With r2SCAN, we obtain for an interstitial Co atom in phosphosilicate glass with P/Si ratio 1/8 (charge state q = +2, electron chemical potential at midgap, average over the cells' most stable sites) (remark: not checked against measurements; the glass is a bond-switching model) a heat of solution relative to bulk Co of 3.01 eV and a solution energy relative to a free Co atom of -1.62 eV.

Calculations on P trapped at a vacancy of Si in CoSi2 [Fm-3m] (P next to 4 Co and 6 Si, including the vacancy's formation, P taken from PH3 with release of H2, removed Si referred to the pure element) with PBEsol on rescaled r²SCAN geometries (remark: not checked against measurements) yield a solution energy without ZPE correction of -0.04 eV and an E_sol incl. r2SCAN ZPE of -0.21 eV.

With r2SCAN, we obtain for H at a vacancy trap on the Ta sublattice of Ta₄N₅ [I4/m, no. 87] (Ta vacancy creation plus H insertion beside 1 N, chemical potentials set by H₂ gas and pure tantalum) (remark: not checked against measurements) a solution energy without ZPE correction of 1.95 eV and a ZPE-corrected solution energy of 2.11 eV.

Calculations on O at a vacancy trap on the Ti sublattice of titanium silicon carbide [P6₃/mmc, no. 194] (lowest of the inequivalent Ti sites, O coordinated by 3 Ti, one Si atom relocated from its own site to an Ti site, vacancy formation included, O from H₂O releasing H₂, removed Ti referenced to the pure element) with r²SCAN+rVV10 on rescaled r²SCAN geometries (remark: not checked against measurements) yield a solution energy without ZPE correction of 3.30 eV and an E_sol incl. r2SCAN ZPE of 3.08 eV.

Calculations on amorphous Ta₂O₅ with one added Ga atom (charge state q = +1, electron chemical potential at midgap, average over the cells' most stable sites) with PBEsol on r²SCAN geometries (remark: not checked against measurements; a learned potential made the glass) yield a heat of solution relative to bulk Ga of -0.50 eV and a solution energy relative to a free Ga atom of -3.56 eV.

Calculations on a zirconium-for-titanium substitution in dititanium nitride [P4₂/mnm, no. 136] with optB86b-vdW on r²SCAN geometries (remark: not checked against measurements) yield a dissolution energy of Zr with elemental bulk Zr and Ti as reference states of 0.55 eV.

Calculations on interstitial vanadium in titanium monosilicide [Pnma, no. 62] with optB86b-vdW on r²SCAN geometries (remark: not checked against measurements) yield a heat of solution of V from bulk vanadium of 4.35 eV.

With r²SCAN+rVV10 on rescaled r²SCAN geometries, we obtain for interstitial Br in TiSi2 [Cmcm] (most stable site, Br takes a site of Si and pushes that atom out, Br next to 6 Ti and 7 Si, host Si displaced off the lattice sites, Br taken from Br2 gas) (remark: not checked against measurements; the lowest interstitial has a host atom off its site, which may take a high barrier to reach) a solution energy without ZPE correction of 7.23 eV and an E_sol incl. r2SCAN ZPE of 7.25 eV.